Simulation summary

Crystal, Case, Theory, Remark, Result
"isolated slab of 7 cation layers cleaved from bulk α-Al₂O₃ (corundum, R3̄c) along the (0001) plane", "p(2×2), bare surfaces, 1 Sc_Al per 78 Å² cell in the top cation layer, hkl on a = 4.8, b = 4.8, c = 13.0 Å", one-shot HSE06 on r²SCAN+rVV10 orbitals and geometries, not checked against measurements, solution energy (taking up bixbyite Sc2O3 and giving off corundum) 0.566 eV per Sc
freestanding (001)-oriented monoclinic Hf₀.₅Zr₀.₅O₂ (P21/c) thin film with a thickness of 6 cation layers, "2×1 lateral cell, Hf and Zr alternating plane by plane, bare surfaces, 2 Sc on Hf sites and 1 O vacancy per 53 Å² cell, dopants in the middle layers", r²SCAN on r²SCAN+rVV10 geometries, not checked against measurements, "energy of solution of Sc from cubic bixbyite Sc₂O₃, releasing monoclinic HfO₂ 0.652 eV per Sc"